[PET-OMat-S (machine-learned potential)] ZrTi3Si4 (Pm), +1.5% shear strain between [001] and [010]: E_strain = 1.518 meV/atom, shear stress σs = 2.058 GPa
[MACE-MPA-0 (machine-learned potential)] MgSiO3 (R3c), -3% uniaxial strain along [0001]: E_strain = 8.538 meV/atom, stress along the uniaxial loading direction (positive for tension) = -10.67 GPa
[DFT (PBEsol)] RbKS3 (Cmc2_1, no. 36), +1.5% [001] uniaxial strain: E_strain = 0.247 meV/atom, stress along the uniaxial loading direction (positive for tension) = 0.234 GPa
[DFT (PBEsol)] NbW6 (Fmmm, no. 69), uniaxial strain ∥ [100]: -3%, transverse dimensions constant: E_strain = 25.37 meV/atom, stress along the uniaxial loading direction (positive for tension) = -17.35 GPa
[SevenNet-0 (machine-learned potential)] HfTiO4 (P-421m), -1.2% biaxial strain in the (001) plane: E_strain = 3.338 meV/atom, mean in-plane stress σ∥ (positive = tensile) = -3.858 GPa
[DFT (PBEsol)] ordered Ge0.5Si0.5O2 (P-42_1m, no. 113), (001)-plane biaxial strain: -1.2%: E_strain = 3.869 meV/atom, mean in-plane stress σ∥ (positive = tensile) = -5.655 GPa
[rigid-ion Morse (force field)] BaSr2Ti3O9 (P-3m1, no. 164), (0001) plane strained biaxially by +1%, remaining dimensions unchanged: E_strain = 3.207 meV/atom, mean in-plane stress σ∥ (positive = tensile) = 4.015 GPa
[DFT (PBEsol)] Ag2InSn (P3m1), +2% biaxial strain in the (0001) plane, other dimensions held: E_strain = 6.566 meV/atom, mean in-plane stress σ∥ (positive = tensile) = 2.453 GPa
[SevenNet-0 (machine-learned potential)] Co2ZrSi2 (I4/mmm, no. 139), uniaxial strain ∥ [110]: -2.25%, transverse dimensions constant: E_strain = 5.733 meV/atom, stress along the uniaxial loading direction (positive for tension) = -6.296 GPa
[DFT (PBEsol)] In2GeSiO7 (Cm, no. 8), -1% [100] uniaxial strain: E_strain = 0.454 meV/atom, stress along the uniaxial loading direction (positive for tension) = -0.990 GPa
[DFT (PBEsol)] SnSi11 (Cm), +3% biaxial strain in the (001) plane, other dimensions held: E_strain = 22.77 meV/atom, mean in-plane stress σ∥ (positive = tensile) = 5.423 GPa
[DFT (PBEsol)] LaAgO2 (R-3m, no. 166), -2% [0001] uniaxial strain: E_strain = 3.604 meV/atom, stress along the uniaxial loading direction (positive for tension) = -2.936 GPa